First-principles data

Ge(110), with one F on each top Ge atom, etch step (*Ge)(*GeF)GeF2 + HCl(g) → (*Ge)GeClF2 + *GeHF (HCl breaking the Ge-Ge chain bond; once the site has reacted with 1 F2), 1.36 nm² cell | rev-vdW-DF2//r2SCAN+rVV10 (remark: not checked against measurements) | initial-state adsorption energy Ead (negative for binding) -0.35 eV | reaction energy from separated reactants to product -0.22 eV | relative energy of the product at the best site found (separated reactants as zero) -0.29 eV